Calculated properties

## cubic Ta2MoOs [Fm-3m, no. 225], (111) plane strained biaxially by +4.5%, remaining dimensions unchanged
BEEF-vdW results
N(E) within ~0.2 eV of EF: 0.262 states/eV per atom
mean Fermi velocity ⟨vF⟩: 4.477 10⁵ m/s
strain energy per atom: 109.6 meV atom⁻¹
average in-plane normal stress (+ tensile, − compressive): 21.41 GPa